Crystal & Case & Functional & Remark & Isotropic ²⁰⁹Bi hyperfine coupling a [MHz] & Axial ²⁰⁹Bi hyperfine coupling b (A∥ = a + 2b) [MHz] \\
\hline
α-quartz silicon(IV) oxide & substitutional bismuth impurity at the silicon site, charge 0, spin 1/2, about C1 symmetry, nucleus: Bi with 4 O at 2.02 to 2.11 Å, part of the defect, 2.11 Å from the atom with the most spin & r2SCAN on HSE06 geometries & the isotropic part lacks core polarization & 21766 & -57.3 \\